DFT results

crystal & symmetry & method & remark & bulk modulus [GPa] \\
\hline
orthorhombic strontium zinc oxysulfide & Cmcm & MACE-MPA-0 (machine-learned potential) & - & 59 \\
Be₃ZnSTeSe₂ & Cm & RPBE & doubtful & 100 \\
orthorhombic Mg$_4$CoO$_5$ & Immm & rigid-ion Morse (force field) & - & 167 \\
monoclinic ordered In$_{0.5}$Ga$_{0.5}$AlO$_3$ & Cm & MACE-MPA-0 (machine-learned potential) & - & 152 \\
monoclinic CoIrSi$_2$ & P2$_1$ & MACE-MPA-0+D3(BJ) (machine-learned potential) & - & 315 \\
WMoCuAl5 & P4/mmm & PET-MAD-S 1.6 (machine-learned potential) & - & 152 \\
monoclinic ordered Zr$_{0.5}$Ti$_{0.5}$Cl$_4$ & P2 & SevenNet-0+D3(BJ) (machine-learned potential) & - & 13 \\
Cd3HgSTeSe2 & Cm & Stillinger-Weber (force field) & - & 52 \\
ZnCdHfGeO6 & R3 & MACE-MPA-0+D3(BJ) (machine-learned potential) & - & 187 \\
monoclinic PbSn$_2$Ge$_8$Si$_3$ & Cm & PET-OMat-S (machine-learned potential) & - & 52 \\
trigonal Zn$_5$MgO$_6$ & P31m & DFT-PBE & - & 127 \\
monoclinic Zn$_4$CdMgO$_6$ & Cm & SevenNet-0 (machine-learned potential) & - & 122 \\
orthorhombic NiCoGeSi & Pmm2 & PET-OMat-S (machine-learned potential) & doubtful: it relaxed to a cell whose proportions differ from the given one's by over 8% & 165 \\
orthorhombic ordered Sn$_{0.5}$Si$_{0.25}$Ge$_{0.25}$O$_2$ & Pmmm & DFT-PBEsol & - & 216 \\
monoclinic ordered Al$_{0.25}$In$_{0.25}$Ga$_{0.5}$P$_{0.75}$As$_{0.25}$ & Pm & DFT-PBEsol & - & 76 \\
tetragonal HfZrGeTiO$_8$ & I$\bar{4}$ & DFT-PBEsol & - & 220 \\
tetragonal CoFeMn & I4mm & DFT-PBEsol & - & 154 \\
trigonal ordered Hf$_{0.5}$Zr$_{0.125}$Ti$_{0.375}$S$_2$ & P$\bar{3}$m1 & MACE-MPA-0+D3(BJ) (machine-learned potential) & - & 40 \\
Ru11Pt & Pmm2 & MACE-MPA-0 (machine-learned potential) & - & 346 \\
monoclinic ordered AlAs$_{0.5}$P$_{0.5}$ & Cm & PET-OMat-S (machine-learned potential) & - & 74 \\
rhombohedral Ga$_4$C & R$\bar{3}$m & SevenNet-l3i5 (machine-learned potential) & - & 49 \\
monoclinic PdPt$_4$ & C2/m & EAM (force field) & - & 283 \\
monoclinic CuAgBaO$_2$ & C2/c & MACE-MPA-0 (machine-learned potential) & - & 51 \\
tetragonal ordered Hf$_{0.5}$Zr$_{0.5}$N & P4/mmm & DFT-PBE & - & 260 \\
Pd4Ni2Si3 & Amm2 & MACE-MPA-0 (machine-learned potential) & - & 169 \\
CoNi2 & C2/m & PET-OMat-S (machine-learned potential) & - & 189 \\
orthorhombic Co$_2$W$_2$BP & Pmn2$_1$ & MACE-MPA-0 (machine-learned potential) & - & 331 \\
cubic ordered Al$_{0.25}$In$_{0.75}$P & P$\bar{4}$3m & WC & - & 71 \\
orthorhombic ordered Sn$_{0.2}$Si$_{0.3}$Ge$_{0.5}$ & Imm2 & GFN1-xTB (tight binding) & - & 71 \\
trigonal Al$_2$Ru$_3$Si & P$\bar{3}$m1 & DFT-PBEsol & - & 243 \\
Zr3WRu2Si3 & Amm2 & PET-OMAD-S (machine-learned potential) & - & 185 \\
orthorhombic NiPdGe$_2$ & Pmn2$_1$ & PET-OMat-S (machine-learned potential) & - & 122 \\